Computed values

Formula  Space group  System  Theory  Remark  Result  observed
Sr2Ca2Mg2P2BiSb  Cm  -  PBEsol  -  formation energy -0.97 eV/atom  -
Bi4SeSTe4  Pm  -  LDA  -  calculated band gap 0.49 eV  -
PbSn3MgSe5  Cm  -0.5% uniaxial strain along [001]  HSE06  -  calculated band gap 0.45 eV  -
AgGe  P6/mmm  -  WC  doubtful: it includes the strain energy of another functional's geometry  formation energy 0.35 eV/atom  -
Sc4Te3Se  Cmmm  -2.4% uniaxial strain along [100]  TASK  -  density of states within about 0.2 eV of the Fermi level 0.571 states/eV per atom  -
Mo2TiHfSi4  Pmm2  -  r²SCAN  -  lattice constant a 3.183 Å; lattice constant b 7.891 Å; lattice constant c 4.894 Å; density 7.168 g/cm³; mean distance to the nearest neighbour 2.584 Å; shortest distance from Hf to its first shell of neighbours 2.687 Å  -
Ga2Te3  P61  -  SCAN+rVV10  -  calculated band gap 0.88 eV  Ga2Te3 (sphalerite, F-43m): band gap 1.35 eV (298 K)
Ga2Al2Co3Mn  P4/mmm  P4/mmm order with 25% unlike pairs  PBEsol  -  formation energy -0.41 eV/atom  -